Calculated properties

Calculations on neutral antisite Al on the Au sublattice (AlAu) (site 2 of 3) in AlAu3Ba4 (Pmm2, orthorhombic) (32-atom cell) with HSE06 yield a density of states within about 0.4 eV of the Fermi energy of 0.677 states/eV per atom.